formula & case & theory & remark & ⁶⁷Zn NMR quadrupolar coupling parameter C_Q [MHz] & quadrupolar asymmetry \\
\hline
non-crystalline InGaZnO$_{4}$ & Zn atom (bonded to 4 O; 3.71 Å from the defect) at an O vacancy holding two H (charge +2; as one H on metal and a hydroxyl; the missing O was bonded to 3 In and 1 Ga; nearest metals In at 2.1 Å, In at 2.2 Å, Ga at 2.3 Å, In at 2.4 Å and Ga at 3.4 Å) & DFT (r2SCAN) & such values missed their lab check; a learned potential made the glass & 16.5 & 0.42 \\